{"compound": "I substituting for Se in free-standing monolayer InSe", "method": "dielectric-dependent range-separated hybrid r2SCAN", "remark": "a shallow level, mostly set by the cell's size; depends on the cell's size; such values missed their lab check", "E(+/0) - E_VBM [eV]": 2.44, "E_CBM - E(+/0) [eV]": 0.74, "charge-state transition energy E(+1/0) on the absolute vacuum scale [eV]": -4.50}